Computed values

| Compound | Symmetry | Case | Theory | Remark | Result |
|---|---|---|---|---|---|
| delta-Al3Ni2 | P-3m1, No. 164 | +4.5% shear strain between [1-100] and [11-20] | DFT-r2SCAN | - | average nearest-neighbor distance ⟨dNN⟩ 2.398 Å; shortest Ni–neighbor distance in the first coordination shell 2.381 Å; maximum first-shell bond length around nickel 2.764 Å |
| BaCd2P2 | P-3m1, No. 164 | +3% biaxial strain in the (11-20) plane, other dimensions held | DFT-r2SCAN | - | average nearest-neighbor distance ⟨dNN⟩ 2.825 Å; shortest Cd–neighbor distance in the first coordination shell 2.698 Å; maximum first-shell bond length around cadmium 2.814 Å |
| GeSeU | I4/mmm, No. 139 | +1.5% uniaxial strain along [001], other dimensions held | DFT-PBEsol | - | average nearest-neighbor distance ⟨dNN⟩ 2.824 Å; shortest Se–neighbor distance in the first coordination shell 2.855 Å; maximum first-shell bond length around selenium 2.946 Å |
| Co2Cu2MoZr3 | P4mm, No. 99 | on the lattice of Ti3MoCo2Cu2 | DFT-r2SCAN | - | average nearest-neighbor distance ⟨dNN⟩ 2.495 Å; avg. NN distance at the Zr site (14 neighbors) 2.824 Å |
| copper germanium selenide (Cu2GeSe3) | Cm, No. 8 | on the lattice of Cu2GeS3 | DFT-PBEsol | - | average nearest-neighbor distance ⟨dNN⟩ 2.302 Å; avg. NN distance at the Se site (4 neighbors) 2.399 Å |
| Pt5CuSi | P4/mmm | on the lattice of Pt5AgSi | DFT-r2SCAN | - | average nearest-neighbor distance ⟨dNN⟩ 2.561 Å; avg. NN distance at the Cu site (12 neighbors) 2.813 Å |
| SnMgO2 | P21/m | on the lattice of SnCdO2 | DFT-r2SCAN | - | average nearest-neighbor distance ⟨dNN⟩ 2.056 Å; avg. NN distance at the Mg site (4 neighbors) 2.031 Å |
| AsKNa2O4 | I222, No. 23 | on the lattice of KAg2AsO4 | DFT-PBEsol | - | average nearest-neighbor distance ⟨dNN⟩ 2.017 Å; avg. NN distance at the Na site (4 neighbors) 2.318 Å |
| CdMgMn4S2Se4 | P1, No. 1 | on the lattice of MgCdZn4S2Se4 | DFT-PBEsol | - | average nearest-neighbor distance ⟨dNN⟩ 2.401 Å; avg. NN distance at the Mn site (4 neighbors) 2.421 Å |
| CrPt6Ru2 | C2/m, No. 12 | on the lattice of CrRu2Rh6 | DFT-r2SCAN | - | average nearest-neighbor distance ⟨dNN⟩ 2.586 Å; avg. NN distance at the Pt site (12 neighbors) 2.683 Å |
| BaZn2Si | P63/mmc | - | DFT-r2SCAN | doubtful | average nearest-neighbor distance ⟨dNN⟩ 2.775 Å; avg. NN distance at the Zn site (7 neighbors) 2.811 Å |
| AgC2Rb | P42/mmc, No. 131 | on the lattice of CsAgC2 | DFT-PBEsol | - | average nearest-neighbor distance ⟨dNN⟩ 1.980 Å; avg. NN distance at the Rb site (8 neighbors) 3.429 Å |
| lithium hexafluorostannate (Li2SnF6) | R3, No. 146 | on the lattice of Li2PbF6 | DFT-PBEsol | doubtful | average nearest-neighbor distance ⟨dNN⟩ 2.007 Å |
| Ag3NbSe2Te2 | Fmm2, No. 42 | on the lattice of K3NbSe2Te2 | DFT-HSE06 | - | average nearest-neighbor distance ⟨dNN⟩ 2.617 Å; avg. NN distance at the Ag site (6 neighbors) 3.467 Å |
| BaO12Sr3Zr4 | P-42m, No. 111 | +1% biaxial strain in the (001) plane, other dimensions held | DFT-r2SCAN | - | average nearest-neighbor distance ⟨dNN⟩ 2.220 Å; shortest Zr–neighbor distance in the first coordination shell 2.081 Å; maximum first-shell bond length around zirconium 2.116 Å |
| wurtzite-derived N3PZn2 | - | +2% biaxial strain in the (001) plane, other dimensions held | DFT-HSE06 | - | average nearest-neighbor distance ⟨dNN⟩ 1.774 Å; shortest N–neighbor distance in the first coordination shell 1.621 Å; maximum first-shell bond length around nitrogen 1.718 Å |